Calculated properties

The point defect In(Ge) (next to 3 Ir and 6 Mg) in IrMgGe (space group P-62m) (substitution level 1/9) was studied in DFT-r2SCAN, where its electronic DOS in a window of about ±0.4 eV centered on the Fermi energy equals 0.310 states/eV per atom.